When Sc2RhPt [Fm-3m] is calculated with r²SCAN, the density of states at the Fermi level with spin-orbit coupling is 0.57 per eV per atom and the atomization energy per atom with SOC is 5.77 eV per atom.